Computed values

Within r²SCAN, MgZnO2 (Pmc2₁) with 3.12% Ge on the Mg site, 6.6×10²⁰ Ge atoms/cm³ (ordered alloy, neutral dopants in a periodic supercell, undoped r2SCAN lattice parameters, without SOC) (remark: not checked against measurements) is found to have a conduction band edge shift ΔEc on doping (lowest split level) of -1.319 eV, a spectral weight of the lowest sublevel of the split CBM of 16 %, a dopant-induced shift of the second-lowest CBM sublevel of 0.215 eV and a spectral weight of the first excited sublevel of the split conduction band minimum (CBM) of 82 %.
Within r2SCAN+rVV10, the band of the symmetric C-H stretch of CH3 bonded to N (one mode per cell) at the reacting site after the step O-H* + (O)2Hf(NEtMe)2* → (O)3Hf(NEtMe)* + HNEtMe (earlier: Hf(NEtMe)4 binds at O-H and loses NEtMe as HNEtMe, then the grafted group loses NEtMe as HNEtMe to another O-H) on OH-terminated amorphous SiO2 (4.1 OH nm⁻²) (computational cell 1.5 nm² in area) (remark: such values missed their lab check in r2SCAN+rVV10; one small patch, and a learned potential made the glass; the product may have lower forms) is found to have a harmonic vibrational wavenumber ν̃ of 2974 1/cm, a band position with Morse anharmonic correction of 2839 1/cm and a harmonic frequency of the deuterated isotopologue (D replacing H) of 2135 1/cm.
Within RPBE//rev-vdW-DF2, the reaction SiH3Cl* → SiH3* + Cl* on Si-terminated tetragonal MoSi2(112) precovered with 3.6 (Cp) per nm² (slab area 1.65 × 10⁻¹⁴ cm² per cell) (remark: the layer rearranges into a higher form than its reference, and a lower one may exist; the barrier may be too high, as the path starts above the reactants' lowest state; the search may have missed a lower arrangement of the layer) is found to have an Ea of the reverse step, with the products adsorbed apart as the reference of 1.51 eV.
The Ca_Al–Be_Al center in AlN (aluminum nitride) (charge -1, spin 1/2, about C1 symmetry, nucleus: Al with 4 N at 1.88 to 1.90 Å, 4.35 Å from the atom with the most spin) was studied in HSE (remark: the isotropic part lacks core polarization), where its smallest-magnitude principal value of the ²⁷Al hyperfine tensor equals 7.43 MHz, its ²⁷Al principal hyperfine constant Aii (middle in magnitude) equals 7.56 MHz and its aluminum-27 A-tensor principal value with the largest magnitude equals 16.2 MHz.